Computed values

Within rev-vdW-DF2, Si/Ti-terminated C54-TiSi2(131) with one Si atom 0.5 Å below the surface replaced by W (shortest axis a, longest axis c) (remark: this method missed its lab check on pure metals) is found to have a substitution energy (W taken from solid W, Si returned to solid Si) of 1.24 eV and a segregation energy (from the like site 4.6 Å deep, negative if this site is favored) of -0.75 eV.
the gas-phase dissociative electron attachment e⁻ + SnCl3(OMe) → SnCl2(OMe)⁻ + Cl was studied in CCSD(T)//ωB97X-D3(BJ) (remark: not checked against measurements), where its thermochemical threshold energy at 0 K equals -0.23 eV.
Within RPBE//r2SCAN+rVV10, the reaction N(surface) + 3/2 Cl2(g) → 3 Cl(surface) + 1/2 N2(g) on initially bare ZrN(100), after replacing 4.8 N per nm² by 3 Cl each (0.84 nm² cell) (remark: not checked against measurements; a rebuilt layer, which a real surface needn't reach) is found to have a mean reaction energy (from zero up to this coverage) of -3.91 eV.
Within r2SCAN+rVV10, the reaction O-GeH3* + H2O → O-GeH2(OH)* + H2 (co-reactant's ligand exchange; following O-H* + Ge2H6 → O-GeH3* + GeH4; the grafted Ge is bonded to one O of the surface; GeH3 = germyl) on (101) face of α-cristobalite (SiO2) bearing 4.9 single silanols (≡Si–OH) per square nanometre (1.63 nm² supercell) is found to have a lower bound on the transition state's imaginary frequency of 975 cm-1.